Calculated properties

amorphous SiO2 with 4.1 OH per nm², reaction Ru(acac)2(CO)2 → Ru(acac)2(CO)* + CO (Ru(acac)2(CO)2 = bis(acetylacetonato)dicarbonylruthenium) at a full inhibitor layer of (dimethylamino)trimethylsilane (bound by SiMe3(NMe2) + H* → SiC3H9* + C2H7N; 2.8 per nm²), less one molecule per cell,, 1.45 nm² cell, gas at 10 Pa / transition-state theory on optB88-vdW//r²SCAN+rVV10 (remark: not checked against measurements; an unconfirmed saddle; crowded by its periodic images; one patch of a glass that a learned potential made; the slab has a lower form; with estimated vibrations) / log10 of the net turnover frequency in s⁻¹ at 150 °C, neglecting competing reactions -15.9 / log10 of the net turnover frequency in s⁻¹ at 250 °C, neglecting competing reactions -13.6 / log10 of the net turnover frequency in s⁻¹ at 350 °C, neglecting competing reactions -12.0
clean ruthenium (0001) surface, reaction [C4H7O]* + HfCp(NMe2)3 → NMe2* + [C4H7O]Hf(C5H5)(NMe2)2* (HfCp(NMe2)3 = (cyclopentadienyl)tris(dimethylamido)hafnium) at a full inhibitor layer of butanal (bound by butanal → C4H7O* + ½ H2; 3.8 per nm²), 1.57 nm² supercell, gas pressure 10 Pa / transition-state theory on r²SCAN+rVV10 (remark: not checked against measurements; a product has no bond to the surface, and might desorb; an unconfirmed saddle; with estimated vibrations) / log10 of the net turnover frequency in s⁻¹ at 150 °C, neglecting competing reactions -27.1 / log10 of the net turnover frequency in s⁻¹ at 250 °C, neglecting competing reactions -23.3 / log10 of the net turnover frequency in s⁻¹ at 350 °C, neglecting competing reactions -20.6
amorphous Al2O3 with 7.2 OH per nm², reaction HfCpCl3 → Hf(C5H5)Cl2* + Cl* (with one of the surface's OH pulled off it and onto the Hf in the product's settled form; HfCpCl3 = trichloro(cyclopentadienyl)hafnium), 1.11 nm² cell, gas at 10 Pa / transition-state theory on HSE06-D3(BJ)//r²SCAN+rVV10 (remark: r2SCAN+rVV10 missed its lab check on sticking probabilities; includes a surface proton's move; one patch of a glass that a learned potential made; other bonds change too; the product can fall back, so it assumes a further step that takes 1 s; the saddle may be that of another motion; the slab has a lower form) / log10 of the net turnover frequency in s⁻¹ at 150 °C, neglecting competing reactions -5.2 / log10 of the net turnover frequency in s⁻¹ at 250 °C, neglecting competing reactions -4.3 / log10 of the net turnover frequency in s⁻¹ at 350 °C, neglecting competing reactions -3.7 / log10 of the net turnover frequency in s⁻¹ at 450 °C, neglecting competing reactions -4.6
amorphous Si₃N₄, surface groups: 4.3 NH₂/nm² + 4.3 NH/nm², reaction PH2(tBu) → C4H10P* + H* (by P-H scission, with the H going to the surface's N, opening one of the surface's Si-N bonds; PH2(tBu) = (tert-butyl)phosphine), 1.16 nm² supercell, gas pressure 10 Pa / transition-state theory on HSE06-D3(BJ)//r²SCAN+rVV10 (remark: r2SCAN+rVV10 missed its lab check on sticking probabilities; its edge-sharing tetrahedra may be unusually reactive; one patch of a glass that a learned potential made; the product can fall back, so it assumes a further step that takes 1 s; the slab has a lower form) / log10 of the net turnover frequency in s⁻¹ at 150 °C, neglecting competing reactions -17.4 / log10 of the net turnover frequency in s⁻¹ at 250 °C, neglecting competing reactions -16.7 / log10 of the net turnover frequency in s⁻¹ at 350 °C, neglecting competing reactions -16.2 / log10 of the net turnover frequency in s⁻¹ at 450 °C, neglecting competing reactions -15.8